First-principles data

Q: What does PBE0-D3(BJ) give for the gas-phase reaction Cu(NH2) → Cu + NH2?
A: The Cu-N distance to the leaving ligand in the reactant is 1.804 Å, the total Wiberg-Mayer bond order to the leaving ligand is 0.86, the relaxed force constant of the bond that breaks is 263 N/m, the Bader charge on the leaving ligand in the reactant is -0.42 e and the electronic dissociation energy to unrelaxed fragments is 248 kJ/mol.

Task: estimate the PBE0-D3(BJ) result for the gas-phase reaction Cu(acac)(NCMe) → Cu(acac) + MeCN (NCMe: acetonitrile, acac: acetylacetonato).
Answer: Cu-N distance to the leaving ligand in the reactant 1.813 Å, total Wiberg-Mayer bond order to the leaving ligand 0.42, relaxed force constant of the bond that breaks 199 N/m, Bader charge on the leaving ligand in the reactant -0.02 e and electronic dissociation energy to unrelaxed fragments 143 kJ/mol